Simulation summary

compound	space group	case	method	volume [Å³ per atom]
rhombohedral ZnSrAsH	R-3m, #166	-	GGA-PBEsol	19
LuF3	Pm-3m	-1.2% uniaxial strain along [001]	GGA-PBEsol	19